Calculated properties

Crystal	Symmetry	Case	Theory	Result
PdSi5V4	P4/mmm	-	PET-MAD-S 1.6 (machine-learned potential)	lowest q = 0 optical phonon frequency ν_opt (minus sign if imaginary) -28.31 cm-1
Cu2CdSiS4	Pmn21	-	r2SCAN	lowest q = 0 optical phonon frequency ν_opt (minus sign if imaginary) 51.51 cm-1; ⟨ε∞⟩ 6.728; long-wavelength refractive index n∞ averaged over polarisation directions 2.594
krypton (Kr)	Pm-3n	-	vdW-DF2	lowest q = 0 optical phonon frequency ν_opt (minus sign if imaginary) 18.58 cm-1
NiAs-type IrSb	-	uniaxial strain ε = +3.6% along [1-100]	vdW-DF3-opt2	lowest q = 0 optical phonon frequency ν_opt (minus sign if imaginary) 15.19 cm-1
Ca3Ag2Ga	P4/mmm	-	HSE06	lowest q = 0 optical phonon frequency ν_opt (minus sign if imaginary) 61.45 cm-1
Au2LaMgZn2	P-3m1	-	vdW-DF2	lowest q = 0 optical phonon frequency ν_opt (minus sign if imaginary) 37.45 cm-1
CoHfNiSc	Amm2	-	r2SCAN	lowest q = 0 optical phonon frequency ν_opt (minus sign if imaginary) 121.6 cm-1
AgZnInS3	Cm	-	r2SCAN	lowest q = 0 optical phonon frequency ν_opt (minus sign if imaginary) 39.03 cm-1
BaO6Sr2Zn3	C2	P = 1.5 GPa	PBEsol	lowest q = 0 optical phonon frequency ν_opt (minus sign if imaginary) 60.26 cm-1; ⟨ε∞⟩ 4.099; long-wavelength refractive index n∞ averaged over polarisation directions 2.025
HfMo2Nb	Fm-3m	-	SevenNet-0 (machine-learned potential)	lowest q = 0 optical phonon frequency ν_opt (minus sign if imaginary) 28.37 cm-1
AgAu2Zn	Cmmm	-	PBEsol	lowest q = 0 optical phonon frequency ν_opt (minus sign if imaginary) 21.68 cm-1; total EPC strength λ 0.508; electron mean free path λ (300 K) 10.76 nm
AlAsGa3Sb3	Pmm2	(100) plane strained biaxially by +2.4%	SevenNet-0 (machine-learned potential)	lowest q = 0 optical phonon frequency ν_opt (minus sign if imaginary) 51.49 cm-1
Ba2Lu2O5	P4/mmm	P = 8 GPa	PBEsol	lowest q = 0 optical phonon frequency ν_opt (minus sign if imaginary) 47.98 cm-1; ⟨ε∞⟩ 4.595; long-wavelength refractive index n∞ averaged over polarisation directions 2.144; birefringence (ne − no) 0.047
MgRh6Si4	P-6m2	-	PET-MAD-S 1.6 (machine-learned potential)	lowest q = 0 optical phonon frequency ν_opt (minus sign if imaginary) 108.7 cm-1
SbRuF6	R-3	-	PET-OMat-S (machine-learned potential)	lowest q = 0 optical phonon frequency ν_opt (minus sign if imaginary) 87.51 cm-1
FI3Rb2V	Immm	-	PET-OMat-S (machine-learned potential)	lowest q = 0 optical phonon frequency ν_opt (minus sign if imaginary) 30.69 cm-1
B3W2	Imm2	-	PBEsol	lowest q = 0 optical phonon frequency ν_opt (minus sign if imaginary) 146.4 cm-1
Y2HfN3	I4/mmm	-	MACE-MPA-0 (machine-learned potential)	lowest q = 0 optical phonon frequency ν_opt (minus sign if imaginary) 121.7 cm-1
B2 AlIr	-	(110) plane strained biaxially by +2.25%	HSE06	lowest q = 0 optical phonon frequency ν_opt (minus sign if imaginary) 241.1 cm-1
GeSi4Sn3	P2	uniaxial [001] strain of +2.4%, laterally clamped	r2SCAN	lowest q = 0 optical phonon frequency ν_opt (minus sign if imaginary) 62.85 cm-1
Al5NiSc3	P-62m	-	SevenNet-0 (machine-learned potential)	lowest q = 0 optical phonon frequency ν_opt (minus sign if imaginary) 126.7 cm-1
iron monoboride (FeB)	Cmcm	-	BEEF-vdW	lowest q = 0 optical phonon frequency ν_opt (minus sign if imaginary) 242.1 cm-1
1T-SnSe2	P-3m1	+4.5% shear strain between [11-20] and [1-100]	rVV10	lowest q = 0 optical phonon frequency ν_opt (minus sign if imaginary) 115.9 cm-1
Cd3HgSeTe3	R3m	-	PBEsol	lowest q = 0 optical phonon frequency ν_opt (minus sign if imaginary) 20.15 cm-1